Calculated properties

[EAM (force field)] NiCoAl (#216), -1.5% (001) biaxial strain: strain energy = 2.800 meV per atom, average in-plane normal stress (+ tensile, − compressive) = -2.108 GPa
[PBE] GaB5N5P (#156), +2.4% (0001) biaxial strain: strain energy = 15.55 meV per atom, average in-plane normal stress (+ tensile, − compressive) = 13.18 GPa
[PET-OMat-S (machine-learned potential)] alpha-Ga2O3 (R-3c), +2% biaxial strain in the (0001) plane: strain energy = 10.22 meV per atom, average in-plane normal stress (+ tensile, − compressive) = 7.898 GPa
[PET-MAD-S 1.6 (machine-learned potential)] AlB2-type yttrium diboride (#191), +2% (0001) biaxial strain: strain energy = 10.35 meV per atom, average in-plane normal stress (+ tensile, − compressive) = 6.650 GPa
[MACE-MPA-0 (machine-learned potential)] vacancy-ordered double perovskite caesium hexachloroplumbate(IV), uniaxially strained by +2.25% along [111], zero transverse strain: strain energy = 0.838 meV per atom, longitudinal stress in uniaxial tension (+) or compression (−) = 0.327 GPa
[PET-OMAD-S (machine-learned potential)] Ti4CN3 (#166), -1.5% (0001) biaxial strain: strain energy = 6.874 meV per atom, average in-plane normal stress (+ tensile, − compressive) = -7.841 GPa
[non-SCC DFTB (tight binding)] orthorhombic tridymite (silicon dioxide) (#20), -2.4% (001) biaxial strain: strain energy = 3.557 meV per atom, average in-plane normal stress (+ tensile, − compressive) = -1.719 GPa
[PBEsol] SnHfSiO6 (#3), -1% (001) biaxial strain: strain energy = 0.915 meV per atom, average in-plane normal stress (+ tensile, − compressive) = -0.740 GPa
[PET-MAD-S 1.6 (machine-learned potential)] TlGaPAs (Pmm2), +2% uniaxial strain along [001], other dimensions held: strain energy = 2.865 meV per atom, longitudinal stress in uniaxial tension (+) or compression (−) = 1.807 GPa
[SevenNet-l3i5 (machine-learned potential)] MoSn2 (#180), -0.8% (0001) biaxial strain (remark: doubtful: it relaxed to a cell whose proportions differ from the given one's by over 8%): strain energy = 0.538 meV per atom, average in-plane normal stress (+ tensile, − compressive) = -0.567 GPa
[PBEsol] Si5Ge2Sn3 (R3m), -4.5% biaxial strain in the (0001) plane (remark: doubtful): strain energy = 37.26 meV per atom
[PET-OMat-S (machine-learned potential)] Ba2MnFeO6 (#123), +3% equibiaxial strain in (001), other strain components zero: strain energy = 16.88 meV per atom, average in-plane normal stress (+ tensile, − compressive) = 6.389 GPa
[PBEsol] cubic Na3SbSe4 (I-43m), +2% biaxial strain in the (001) plane: strain energy = 2.381 meV per atom, average in-plane normal stress (+ tensile, − compressive) = 0.739 GPa
[vdW-DF-cx] Cs2CuF6 (#225), uniaxial [111] strain of -3% (remark: doubtful): strain energy = 10.31 meV per atom, longitudinal stress in uniaxial tension (+) or compression (−) = -0.629 GPa
[SevenNet-l3i5 (machine-learned potential)] ZnCdGa4O8 (F-43m), -3% biaxial strain in the (001) plane: strain energy = 10.66 meV per atom, average in-plane normal stress (+ tensile, − compressive) = -5.120 GPa
[GFN1-xTB (tight binding)] InAlP2 (#156), +0.5% (0001) biaxial strain: strain energy = 0.370 meV per atom, average in-plane normal stress (+ tensile, − compressive) = 0.630 GPa
[PBEsol] orthorhombic barium indium oxide, uniaxial [100] strain of -1.5%: strain energy = 1.085 meV per atom, longitudinal stress in uniaxial tension (+) or compression (−) = -1.305 GPa
[PBEsol] Si2GeO6 (C222), +1.2% biaxial strain in the (100) plane: strain energy = 1.993 meV per atom, average in-plane normal stress (+ tensile, − compressive) = 1.926 GPa
[PBEsol] SiSn (#44), uniaxial [100] strain of -2%: strain energy = 3.394 meV per atom, longitudinal stress in uniaxial tension (+) or compression (−) = -2.023 GPa
[PET-OMat-S (machine-learned potential)] AlGaO3 (R-3), +3% biaxial strain in the (0001) plane: strain energy = 24.27 meV per atom, average in-plane normal stress (+ tensile, − compressive) = 13.14 GPa
[r2SCAN] CaCuP (#194), +0.75% (0001) biaxial strain: strain energy = 1.145 meV per atom, average in-plane normal stress (+ tensile, − compressive) = 1.559 GPa
[PBEsol] In3Ga2Sb5 (#160), +1.5% (0001) biaxial strain: strain energy = 4.000 meV per atom, average in-plane normal stress (+ tensile, − compressive) = 1.316 GPa
[AM05] Al3InP4 (#38), uniaxial [100] strain of +0.75%: strain energy = 0.476 meV per atom, longitudinal stress in uniaxial tension (+) or compression (−) = 0.878 GPa
[r2SCAN+D3(BJ)] boron thiophosphate (#23), +3.6% equibiaxial strain in (001), other strain components zero (remark: doubtful): strain energy = 15.96 meV per atom
[LDA] cubic perovskite caesium calcium fluoride (#221), -2% (001) biaxial strain: strain energy = 6.888 meV per atom, average in-plane normal stress (+ tensile, − compressive) = -3.328 GPa
[PET-OMat-S (machine-learned potential)] FeGeSi (#46), under +1.8% shear between [001] and [100]: strain energy = 0.833 meV per atom, shear stress σs = 1.062 GPa
[PBE] Ru2Co4NiPt (P2/m), +3% biaxial strain in the (010) plane, other dimensions held (remark: doubtful): strain energy = 28.99 meV per atom
[PBE] SnPt3S2Se6, sheet, -1.6% uniaxial strain along a shortest lattice vector: strain energy = 2.383 meV per atom, uniaxial stress as force per unit width (positive for tension) = -1.173 N/m
[Stillinger-Weber (force field)] HgZn4S5 (R3m), +3.6% shear strain between [0001] and [11-20]: strain energy = 1.837 meV per atom, shear stress σs = 0.811 GPa
[PET-OMat-S (machine-learned potential)] K4CuAlF8 (#12), -3% equibiaxial strain in (001), other strain components zero: strain energy = 9.952 meV per atom, average in-plane normal stress (+ tensile, − compressive) = -3.558 GPa
[PET-MAD-S 1.6 (machine-learned potential)] TaNbO5 (Pmn21), +3% uniaxial strain along [001]: strain energy = 7.943 meV per atom, longitudinal stress in uniaxial tension (+) or compression (−) = 6.011 GPa
[PBE] CoNi2Cu (#99), -3% (001) biaxial strain (remark: doubtful): strain energy = 16.02 meV per atom